DFT results

## tungsten selenide (WSe2), tungsten recoil atom, 2H phase, Se coordination 6, 150 atoms, 0 K, r2SCAN+rVV10 a and c, Miller-Bravais recoil direction [0.69 0.31 -1 -0.51], 31° from the nearest bond, impact parameter 1.3 Å relative to the Se atom 2.2 Å ahead, one trajectory, recoil energy 27.1 eV
PBEsol on r2SCAN geometries results
remark: not checked against measurements
excess potential energy ΔE_pot over the pristine lattice at the trajectory's highest-energy snapshot: 18.61 eV

## MoS2, recoiling S atom, 2H polytype, bonded to 3 Mo, 150-atom cell at 0 K, at r2SCAN+rVV10's lattice, kicked along [0.7 0.3 -1 0.48], 31° from pointing at a bonded neighbour, on a line that passes 0.8 Å from the S atom 4.4 Å ahead, one trajectory after a recoil of 51.4 eV
HSE06 on r2SCAN geometries results
remark: not checked against measurements
excess potential energy ΔE_pot over the pristine lattice at the trajectory's highest-energy snapshot: 39.50 eV

## BN (space group F-43m, no. 216), boron recoil atom, 74 eV PKA bonded to 4 N, 184-atom supercell, 0 K, recoil along [0.34 0.92 -1], 49° from the direction to a bonded neighbor, impact parameter 0.6 Å relative to the B atom 2.5 Å ahead, single trajectory
HSE06 on r2SCAN geometries results
remark: not checked against measurements
excess potential energy ΔE_pot over the pristine lattice at the trajectory's highest-energy snapshot: 56.44 eV

## tungsten sulfide (WS2), sulfur recoil atom, 2H polytype, bonded to 3 W, 150-atom supercell at 0 K, r2SCAN+rVV10 lattice, recoil along [-1 0.24 0.76 0.03], 38° off a bond direction, passing 0.9 Å from the S atom 3.0 Å ahead, single trajectory at 20.6 eV recoil
RPBE on r2SCAN geometries results
remark: not checked against measurements
excess potential energy ΔE_pot over the pristine lattice at the trajectory's highest-energy snapshot: 15.74 eV

## aluminum nitride (AlN) (space group P63mc, no. 186), aluminum recoil atom, WZ, PKA coordinated by 4 N, 192 atoms, 0 K, [-0.73 1 -0.27 -0.28] recoil, 43° to a PKA→bonded neighbor vector, impact parameter b = 1.0 Å for N 3.5 Å downrange, single run, E_PKA = 88.7 eV
r2SCAN molecular dynamics results
potential energy increase ΔU with respect to the ideal lattice after 405.9 fs: 23.66 eV

## indium gallium arsenide (InGaAs2), gallium recoil atom, CuAu ordered zinc-blende supercell of 144 atoms at 0 K, atom with 4 As bonds kicked with 8.29 eV along [-0.75 1 0.93], 65° off the nearest bond direction, passing within 2.0 Å of the In atom 3.6 Å ahead, single trajectory
r²SCAN results
remark: not checked against measurements
excess potential energy ΔE_pot over the pristine lattice at the trajectory's highest-energy snapshot: 7.15 eV

## aluminum fluoride (AlF3), fluorine recoil atom, 176-atom α-AlF3 supercell at 0 K, 2-fold Al-coordinated recoil atom, kicked ≈3° from a bond, in towards the neighbour, 3° to the nearest bond, 124° off the c axis, b = 0.1 Å for the Al atom 1.8 Å ahead, one trajectory, T_recoil = 56.3 eV
r2SCAN molecular dynamics results
remark: the pseudopotentials are a few % off in the closest collision
potential energy increase ΔU with respect to the ideal lattice after 2.83 fs: 12.39 eV
potential energy increase ΔU with respect to the ideal lattice after 4.3 fs: 33.86 eV
potential energy increase ΔU with respect to the ideal lattice after 6.13 fs: 18.12 eV
potential energy increase ΔU with respect to the ideal lattice after 9.44 fs: 24.22 eV
potential energy increase ΔU with respect to the ideal lattice after 13.42 fs: 16.48 eV
potential energy increase ΔU with respect to the ideal lattice after 20.31 fs: 22.27 eV

## GaSb (space group F-43m), recoiling Ga atom, bonded to 4 Sb, 144-atom cell at 0 K, kicked along [-1 1 0.2], 43° from pointing at a bonded neighbour, on a line that passes 0.6 Å from the Ga atom 4.3 Å ahead, one trajectory after a recoil of 7.57 eV
HSE06 on r2SCAN geometries results
remark: not checked against measurements
excess potential energy ΔE_pot over the pristine lattice at the trajectory's highest-energy snapshot: 7.18 eV

## SiC (space group F-43m, no. 216), carbon recoil atom, single 35.7 eV recoil along [-0.2 -1 -0.57] in a 184-atom cell at 0 K, 4-fold Si coordination, launched 29° from the vector to a bonded neighbour, initial line of flight passing 0.9 Å from the Si atom 1.6 Å ahead
r2SCAN molecular dynamics results
potential energy increase ΔU with respect to the ideal lattice after 24.54 fs: 21.67 eV
potential energy increase ΔU with respect to the ideal lattice after 36.86 fs: 26.23 eV
potential energy increase ΔU with respect to the ideal lattice after 56.19 fs: 27.11 eV
potential energy increase ΔU with respect to the ideal lattice after 80.79 fs: 23.86 eV
potential energy increase ΔU with respect to the ideal lattice after 121.63 fs: 21.33 eV
potential energy increase ΔU with respect to the ideal lattice after 181.05 fs: 20.46 eV

## Si2N2O, recoiling Si atom, sinoite structure, axes c < b < a, bonded to 3 N and 1 O, 200-atom cell at 0 K, kicked along [-0.32 1 -0.84], 36° from pointing at a bonded neighbour, on a line that passes 1.0 Å from the O atom 3.6 Å ahead, one trajectory after a recoil of 61.6 eV
RPBE on r2SCAN geometries results
remark: not checked against measurements
excess potential energy ΔE_pot over the pristine lattice at the trajectory's highest-energy snapshot: 42.37 eV

## hafnium oxide (HfO2), hafnium recoil atom, baddeleyite-type P2_1/c (a < b < c, β = 99°), 7-fold coordinated by O, 192 atoms, T = 0 K, PKA direction ~3° from a bond line, aimed toward the bonded atom, 3° from the direction toward a bonded neighbour, 112° from c, passing 0.2 Å from the O atom 2.0 Å ahead, one run at E_PKA = 51.4 eV
r²SCAN results
remark: not checked against measurements
excess potential energy ΔE_pot over the pristine lattice at the trajectory's highest-energy snapshot: 33.48 eV

## Sb2Te3, antimony recoil atom, tetradymite structure, 6-fold coordinated by Te, 140-atom supercell at 0 K, r2SCAN+rVV10 lattice constants, recoil ~3° from [0001] and 53° from a bond direction, impact parameter 2.2 Å with the Te atom 4.8 Å ahead, single trajectory at 4.38 eV recoil energy
RPBE on r2SCAN geometries results
remark: not checked against measurements
excess potential energy ΔE_pot over the pristine lattice at the trajectory's highest-energy snapshot: 3.34 eV

## aluminum arsenide (AlAs) (space group F-43m, no. 216), arsenic recoil atom, one simulation of a primary knock-on atom with 4 bonds to aluminum, 0 K cell of 144 atoms, launched with 11.9 eV roughly 3° off [-1-1-1] and 3° from head-on toward a bonded neighbor, launch line passing 0.1 Å from the aluminum atom 2.5 Å ahead
r²SCAN results
remark: not checked against measurements
excess potential energy ΔE_pot over the pristine lattice at the trajectory's highest-energy snapshot: 9.08 eV